Computed values

DFT-r2SCAN gives SrCaBN2Cl (P21/m, #11) an E_form of -1.7 eV/atom. DFT-r2SCAN predicts that Tb6Zr6N11 (terbium zirconium nitride) (Cm, #8) has an E_form of -1.9 eV/atom. r²SCAN+rVV10 gives K2Sr14Ge3Te9 (R3) an E_form of -1.5 eV/atom. DFT-r2SCAN predicts that Mg3Nb4O12F2 (C2/c, #15) has an E_form of -3.1 eV/atom. DFT-HSE06 predicts that monoclinic wolframite ScNbO4 has an E_form of -3.2 eV/atom. r²SCANh gives YCuO2 (yttrium copper oxide) (P21/m, #11) an E_form of -2.6 eV/atom. r²SCAN+rVV10 gives CdAlSbS (R3m, #160) an E_form of -0.6 eV/atom. DFT-r2SCAN predicts that Sc2PS (R-3m) has an E_form of -2.0 eV/atom. r²SCAN+rVV10 predicts that Ge3Se2S (P3m1, #156) has an E_form of -0.2 eV/atom. DFT-r2SCAN gives Hf2Pd7Pt6 intermetallic (P63/mcm, #193) an E_form of -0.5 eV/atom. r²SCAN+U+rVV10 gives Ni2(Se2O7)(SeO4) (Amm2, #38) an E_form of -0.8 eV/atom. DFT-r2SCAN gives Sr4Ni3O10 (Pbca) an E_form of -2.0 eV/atom. DFT-r2SCAN predicts that LuHf2Pt3Sn2Bi (I-4m2, #119) has an E_form of -1.1 eV/atom. r²SCAN+U+rVV10 predicts that LiVF6 (lithium vanadium fluoride) (P-31c, #163) has an E_form of -2.9 eV/atom. r²SCAN+rVV10 predicts that CsNa2Th4Mg6P6N4F (I4/mmm) has an E_form of -1.4 eV/atom. DFT-r2SCAN gives RbBaTaNb4O9 (P4mm, #99) an E_form of -2.7 eV/atom.